When monoclinic Mg2Co2Ga3 [C2/m] is calculated with SevenNet-l3i5 (machine-learned potential), the shear modulus (VRH average) is 26.97 GPa, the aggregate Young's modulus Y (VRH) is 73.30 GPa, the Poisson's ratio (Hill) is 0.359, the longitudinal sound speed in the polycrystalline material is 4.636 km/s, the transverse sound velocity vt of the polycrystalline aggregate is 2.176 km/s and the Debye temperature derived from elastic moduli is 291.6 K. We ran MACE-MPA-0 (machine-learned potential) on orthorhombic Mo2PtCo5 [Amm2] and found that its shear modulus (VRH average) is 125.9 GPa, its aggregate Young's modulus Y (VRH) is 323.0 GPa, its Poisson's ratio (Hill) is 0.283, its longitudinal sound speed in the polycrystalline material is 6.019 km/s, its transverse sound velocity vt of the polycrystalline aggregate is 3.310 km/s and its Debye temperature derived from elastic moduli is 475.6 K. We ran MACE-MPA-0 (machine-learned potential) on Y3FeIn5 [P-62m] (remark: not the ground state) and found that its shear modulus (VRH average) is 31.73 GPa, its aggregate Young's modulus Y (VRH) is 81.34 GPa, its elastic tensor component C11 is 98.71 GPa, its elastic tensor component C12 is 38.60 GPa, its elastic tensor component C13 is 52.54 GPa and its elastic tensor component C33 is 75.79 GPa. When tetragonal Fe9Co2Pt [P4/mmm] is calculated with SevenNet-0 (machine-learned potential) (remark: doubtful: it relaxed to a cell whose proportions differ from the given one's by over 8%), the shear modulus (VRH average) is 41.58 GPa, the aggregate Young's modulus Y (VRH) is 117.9 GPa, the elastic tensor component C11 is 308.1 GPa, the elastic tensor component C12 is 165.9 GPa, the elastic tensor component C13 is 243.6 GPa and the elastic tensor component C33 is 272.3 GPa. When rhombohedral BaPbBr [R-3m] (lattice parameters set to BaPbI values) is calculated with SevenNet-0+D3(BJ) (machine-learned potential), the shear modulus (VRH average) is 6.10 GPa, the aggregate Young's modulus Y (VRH) is 15.08 GPa, the elastic tensor component C11 is 33.89 GPa, the elastic tensor component C12 is 18.20 GPa, the elastic tensor component C13 is 2.79 GPa and the elastic tensor component C33 is 5.88 GPa. We ran PET-OMat-S (machine-learned potential) on orthorhombic Mg4NiRhRu2Sb4 [I222] and found that its shear modulus (VRH average) is 34.82 GPa, its aggregate Young's modulus Y (VRH) is 91.63 GPa, its Poisson's ratio (Hill) is 0.316, its longitudinal sound speed in the polycrystalline material is 4.392 km/s, its transverse sound velocity vt of the polycrystalline aggregate is 2.279 km/s and its Debye temperature derived from elastic moduli is 281.8 K. We ran DFT-PBEsol on rhombohedral H4MnP3NS6 [R3] and found that its shear modulus (VRH average) is 12.48 GPa, its aggregate Young's modulus Y (VRH) is 31.72 GPa, its elastic tensor component C11 is 64.43 GPa, its elastic tensor component C12 is 18.78 GPa, its elastic tensor component C13 is 9.68 GPa and its elastic tensor component C33 is 25.80 GPa. We ran SevenNet-0 (machine-learned potential) on tetragonal UCuP2 [P4/nmm] and found that its shear modulus (VRH average) is 39.33 GPa, its aggregate Young's modulus Y (VRH) is 104.5 GPa, its elastic tensor component C11 is 177.6 GPa, its elastic tensor component C12 is 80.45 GPa, its elastic tensor component C13 is 76.68 GPa and its elastic tensor component C33 is 114.0 GPa.